Computed values

ZrSnS2Se2 (No. 8) was studied in r2SCAN+D3(BJ) (remark: doubtful: the gap is so narrow that the bands may be crossed or inverted), where its calculated smallest direct gap equals 0.575 eV. Within HISS+SOC, tristrontium diphosphide (No. 164) is found to have a calculated smallest direct gap of 2.097 eV.